{"formula": "Sn4SiCGe4", "sg": "No. 44", "xc": "PET-OMat-S (machine-learned potential)", "remark": "doubtful: the cell and its end members may not have kept one structure", "mixing energy relative to Si5CGe4 and Sn5CGe4 in the Imm2 structure [meV per atom]": 75.81}
{"formula": "Sn3Si2CGe4", "sg": "Imm2", "xc": "GGA-PBE", "remark": "doubtful: it includes the strain energy of another functional's geometry", "mixing energy relative to Si5CGe4 and Sn5CGe4 in the Imm2 structure [meV per atom]": -27.27}